Calculated properties

- LaCu6Ag6 in Immm: DFT-r2SCAN crystal density 9.33 g/cc, energy above the lowest-energy combination of other phases 52 meV per atom, atomization energy per atom 3.46 eV/atom, Fermi-level density of states 0.36 per eV per atom
- ordered Mg0.8Hg0.2S in C2/m: r2SCAN+rVV10 crystal density 4.04 g/cc, atomization energy per atom 3.70 eV/atom
- rucklidgeite (PbBi2Te4) in R-3m: r2SCAN+rVV10 crystal density 7.78 g/cc, energy above the lowest-energy combination of other phases -2 meV per atom, atomization energy per atom 2.94 eV/atom; vs experimental value: density = 7.92 g/cm³ (trigonal)
- Ca2Zn2Si3 in Cmcm: DFT-r2SCAN crystal density 3.67 g/cc, energy above the lowest-energy combination of other phases 56 meV per atom, atomization energy per atom 3.42 eV/atom, Fermi-level density of states 0.20 per eV per atom
- Pd4As3Se5 in R3: r2SCAN+rVV10 crystal density 7.50 g/cc, energy above the lowest-energy combination of other phases 11 meV per atom, atomization energy per atom 3.74 eV/atom, Fermi-level density of states 0.43 per eV per atom
- HfGeTe3 in Pnma: r2SCAN+rVV10 crystal density 6.65 g/cc, atomization energy per atom 4.23 eV/atom
- Ti2Mo3 in I4/mmm: DFT-r2SCAN crystal density 8.11 g/cc, energy above the lowest-energy combination of other phases 49 meV per atom, atomization energy per atom 5.32 eV/atom, Fermi-level density of states 1.28 per eV per atom
- Ba5Nb4O15 in P-3m1: r2SCAN+rVV10 crystal density 6.31 g/cc, energy above the lowest-energy combination of other phases -58 meV per atom, atomization energy per atom 6.65 eV/atom